Computed values

* HfZr2S5Se (P3m1): rVV10 single-crystal elastic constant C13 11.20 GPa, single-crystal elastic constant C33 42.72 GPa, single-crystal elastic constant C44 9.94 GPa, ν (Hill average) 0.240
* LiSbTe$_{2}$ (No. 99): PET-OMat-S (machine-learned potential) ΔE$_{f}$ -0.43 eV atom⁻¹